TASK gives C substituting for O near the a-Al2O3/a-InGaZnO4 interface (0.1 Å from interface 2 on the amorphous InGaZnO4 side) (remark: one site in one model; a metastable level in HSE06; includes a wider rearrangement of the stack; an unsure charge correction; its depth differs with its charge; the same calculation in HSE06 missed its lab check) a thermodynamic transition level ε(+2/+1) relative to the valence band maximum of amorphous InGaZnO4 of 1.03 eV.